compound, symmetry, case, method, remark, result
Ca3Pd2As4, C2/m, "(110) surface, 8.1 Å film", DFT-PBEsol, -, surface energy σ 0.86 J/m2
FeLiCs2Cl6(110) surface, Fm-3m, 14.1-Å-thick slab, PET-OMat-S (machine-learned potential), not the ground state, surface energy σ 0.11 J/m2
tetragonal barium peroxide(100) surface, -, 15.1-Å-thick slab, HSE12, -, electron affinity (EA) 1.16 eV
2H-BaNiO3, P63/mmc, "Be substituting for O, 1 in 18", DD-r2SCANH, -, computed E_LUMO − E_HOMO 0.947 eV; net spin magnetisation per cell 4 μB; maximum local spin moment 0.926 μB
Sn5Ni5Ta4, I-4, "neutral Ar interstitial defect (Ar_i), 28 atoms per supercell, pure elements as reference", DFT-HSE06, doubtful: it includes the strain energy of another functional's geometry, E_f 4.16 eV
ZrICl, Cm, -, DFT (LDA), -, average volume per atom 26.0 Å³/atom
Cr4VTe8, P-3m1, "Sb substituting for Te (4-fold site), 1 in 16", DFT-HSE06, doubtful: it includes the strain energy of another functional's geometry, substitution energy 1.25 eV
MnC4N6, P42/mnm, "B substituting for C, 12.5% B", DFT-r2SCAN, not the ground state, net spin magnetisation per cell 9 μB; maximum local spin moment 4.330 μB